Ca₆MoO₈ (111) (space group Fm3̄m) was studied in DFT (r2SCAN), where its surface energy σ equals 1.3 J/m2. Sn₅SbTe₄ (space group I4/m) was studied in r2SCAN+rVV10, where its ωp,a equals 3.64 eV, its b-axis plasma energy ħω_p equals 3.64 eV, its c-axis plasma frequency equals 4.39 eV and its free-carrier plasma frequency along the direction where it is highest equals 4.39 eV. ordered ScSe₀.₅S₀.₅ (space group P4/mmm) was studied in DFT (r2SCAN), where its transport spin polarization (negative if minority spins dominate) equals 0.00 %, its minimum plasma frequency over all directions equals 6.08 eV, its free-carrier plasma frequency along the direction where it is highest equals 6.23 eV, its resistivity–MFP product equals 9.4 10⁻¹⁶ Ω m², its ρλ along the best axis equals 9.3 10⁻¹⁶ Ω m² and its product of bulk resistivity and mean free path along the least favourable axis equals 9.5 10⁻¹⁶ Ω m². SmAuAs₂ (space group Pnma) was studied in r2SCAN with the coupling to phonons, where its electronic specific heat coefficient γ calculated with r2SCAN equals 1.34 mJ/(mol K²). ordered Cd₀.₂₅Zn₀.₇₅S (space group Pmn2₁) was studied in hybrid DFT (HSE06), where its formation energy per atom equals -0.9 eV atom⁻¹. La2W2O9 (space group P21/c) was studied in r2SCAN+U, of the electrons alone, at long wavelengths, where its refractive index anisotropy (Δn) equals 0.110 and its RI equals 2.158. Pr₂Rh₂Cu (021) (space group Cmce) was studied in DFT (r2SCAN), where its surface energy σ equals 1.2 J/m2. Within DFT (PBEsol), Zr2TlC (space group P63/mmc) is found to have a bulk resistivity at room temperature of 14 micro-ohm cm. Rh₇Pt₂ (space group P3̄1m) was studied in rev-vdW-DF2, where its formation energy per atom equals 0.0 eV atom⁻¹. Within strained cells' levels (r2SCAN, without spin-orbit coupling), Cu₂BeSiS₄ (space group I4̄2m) is found to have a conduction-band deformation potential of 1.6 eV. Experiment gives La2O3 (P-3m1) a refractive index of 1.89 (at 2000 nm). hexagonal La2O3 (space group P-3m1) was studied in an independent-particle absorption spectrum (r2SCAN, shifted to HSE06's gap), where its calculated absorption onset offset E_onset − Eg equals 0.36 eV, its Δn at 589 nm equals 0.026 and its refractive index n (λ = 589 nm) equals 2.08. CrFeSi2 (space group P21) was studied in r2SCAN, Reuss's bound at 300 K, where its Reuss bulk modulus KR at room temperature (r2SCAN) equals 162.8 GPa. Hf₉W₄S (space group P6₃/mmc) was studied in DFT (r2SCAN), where its middle principal plasma frequency normalised by the highest equals 0.84, its flat-surface absorptance averaged over the solar spectrum equals 44 %, its daylight transmittance at a film thickness of 200 nm equals 0.00 %, its localised surface plasmon Q factor (−ε1/ε2) for 555 nm light equals 0.00, its spectral reflectance at 555 nm equals 54 % and its reflectivity difference ΔR between polarisations at λ = 555 nm equals 0 points. Within DFT (r2SCAN), Sr₂PtSi₃ (space group P6/mmm) is found to have a shear modulus μ of 47 GPa and a modulus of elasticity in tension of 115 GPa. Within DFT (r2SCAN), Ni₄Ga₃Si (space group R3) is found to have a ρ of 8.22 g/cm^3, an energy relative to the most stable decomposition products of 36 meV per atom, a cohesive energy of the solid of 4.40 eV atom⁻¹ and a density of states at the Fermi level of 0.24 per eV per atom. ordered Ga₀.₅Al₀.₅O (space group R3̄m) was studied in DFT (r2SCAN), where its formation energy per atom equals -2.4 eV atom⁻¹.